When the Sr-Rh-Bi compound Sr2Rh3Bi4 (Fmmm) is calculated with r2SCAN+rVV10, the Fermi-level density of states is 0.40 per eV per atom.
We ran DFT (r2SCAN) on Y2CSe (P63/mmc) and found that its pressure coefficient of the band gap dE_g/dP is -23.4 meV/GPa, its calculated ∂E_g/∂(ln V) is 2.43 eV, its calculated rate of change of the minimum vertical gap with the natural logarithm of volume is 2.35 eV and its bulk modulus under hydrostatic loading is 104 GPa.
We ran DFT (r2SCAN) on the Pr-Au-Al compound PrAu3Al7 (R-3c) and found that its unscreened Drude plasma energy is 3.61 eV, its smallest principal Drude plasma energy ħω_p is 2.33 eV, its ħω of the lowest plasmon is 15.01 eV, its total solar absorptance of an opaque surface is 42 %, its visible light transmittance of a 10 nm film is 15 % and its hyperbolic spectral bandwidth Δ(ħω) is 0.00 eV.
We ran r2SCAN+rVV10 on C5H13ClN2O2 (P21) and found that its formation enthalpy is -0.48 eV/atom.
When the palladium platinum antimonide PdPtSb2 (P-3m1) is calculated with DFT (r2SCAN), the Fermi-level density of states is 0.47 per eV per atom.
When the Ba-Ga-Sn compound BaGaSn3 (I4mm) is calculated with DFT (r2SCAN), the interband ε_2 at 3 eV is 16 and the interband ε_2 at 5 eV is 5.3.
We ran r2SCAN+U on the manganese titanium fluoride MnTiF6 (R-3) and found that its C11 is 37.2 GPa, its C12 is -17.3 GPa, its C13 is 14.0 GPa, its C33 is 60.3 GPa, its C44 is 34.9 GPa and its C14 is -17.6 GPa.
When the Pt-In-Ga compound Pt2In2Ga (Immm) is calculated with DFT (r2SCAN), the R at λ = 450 nm is 49 %, the R at λ = 550 nm is 54 %, the R at λ = 633 nm is 57 % and the R at λ = 650 nm is 57 %.
When the Ni-Ir compound Ni5Ir4 (I4/mmm) is calculated with DFT (r2SCAN), the magnitude of the Ir spin magnetic moment with spin-orbit coupling is 0.31 Bohr magnetons and the net spin magnetic moment including spin–orbit interaction is 4.48 μB per formula unit.
When the thallium manganese tin oxide TlMn2SnO6 (P1) is calculated with r2SCAN+U, the n(Tl 6s) per atom summed over filled states is 0.8, the occupied Tl 6s band center relative to the valence band maximum is -6.56 eV, the n(Tl 6p) per atom summed over filled states is 0.7, the occupied Tl 6p band center relative to the valence band maximum is -4.44 eV, the n(Mn 3d) per atom summed over filled states is 5.0 and the occupied Mn 3d band center relative to the valence band maximum is -3.15 eV.
We ran DFT (r2SCAN) on the protactinium neptunium oxide PaNpO4 (P4/mmm) and found that its magnetization M is 0.67 μB per atom.
We ran DFT (r2SCAN) on PuAu2Zn (R-3m) and found that its magnetization M is 0.00 μB per atom.
We ran DFT (r2SCAN) on Co4Ni15Pd (P4/mmm) and found that its volume is 10.9 Å³/atom.
We ran DFT (r2SCAN) on the La-Fe-Al compound LaFe2Al (Pmma) and found that its Fermi-level density of states is 0.59 per eV per atom.
We ran DFT (r2SCAN) on the hafnium cobalt aluminum silicide Hf3CoAl3Si2 (P-62m) and found that its R at λ = 450 nm is 51 %, its R at λ = 550 nm is 52 %, its R at λ = 633 nm is 53 % and its R at λ = 650 nm is 54 %.
We ran r2SCAN+rVV10 shifted to the HSE06 gap on C30H22N6 (P-1) and found that its long-wavelength refractive index is 1.88, its ε_inf is 3.54, its 589 nm refractive index is 1.88, its long-wavelength birefringence is 0.331, its Δn at 589 nm is 0.398 and its direct absorption edge (α = 1 μm⁻¹) is 1.63 eV.